Computed values

With GGA-PBEsol, we obtain for monoclinic Sc4InN5 [C2/m] ((001) biaxial strain, ε = -1%) a harmonic average of the effective mass of holes over crystal directions of 0.540 m₀, a ΔE vs. the undeformed cell of 3.339 meV atom⁻¹ and a mean in-plane stress (negative in compression) of -4.598 GPa.
With LDA (VWN), we obtain for hexagonal BP [P-6m2] ((0001) biaxial strain, ε = +2%) (remark: doubtful) a harmonic average of the effective mass of holes over crystal directions of 0.329 m₀.
Calculations on monoclinic MgCd3S3Se [Pm] with GGA-PBE yield a harmonic average of the effective mass of holes over crystal directions of 0.391 m₀.
Calculations on orthorhombic ZrSi2O6 [C222] ((001) biaxial strain, ε = +2.4%) with GGA-PBE (remark: doubtful) yield a harmonic average of the effective mass of holes over crystal directions of 2.054 m₀.